Computed values

| compound | symmetry | system | method | volume [Å³ per atom] |
|---|---|---|---|---|
| CaPbSnO3 | Pnma | no spin | r2SCAN | 19 |
| C2H6P2S6 | P2_1/c, no. 14 | - | r²SCAN+rVV10 | 16 |
| Ir7O48Sr24Y | P-1, no. 2 | - | r2SCAN | 14 |
| Al4As4CdSe | R3m, no. 160 | - | r2SCAN | 24 |
| Al3AuNi4 | P4/mmm, no. 123 | - | r2SCAN | 12 |
| GeScTi | I4/mmm, no. 139 | - | r2SCAN | 19 |
| Ag4Ir3LuO32S8 | C2/m, no. 12 | - | HSE06 | 14 |
| AlAu2Ti | Fm-3m, no. 225 | - | PBEsol | 16 |
| AlCTa3 | Cmcm, no. 63 | - | r2SCAN | 15 |
| defect chalcopyrite ZnGa2Te4 | I-4 | - | r2SCAN | 31 |
| Dy2S6Tb3 | C2/m, no. 12 | - | r2SCAN | 23 |
| In3PTe3 | Pmn21 | - | r2SCAN | 34 |
| CoFeLa2O8Sr2 | Amm2, no. 38 | - | r2SCAN | 13 |
| AuLi18O36Ta17 | P3m1, no. 156 | - | r2SCAN | 10 |
| AcAlCa | P6_3/mmc, no. 194 | - | r2SCAN | 33 |
| CaIn | I4/mmm, no. 139 | - | r2SCAN | 28 |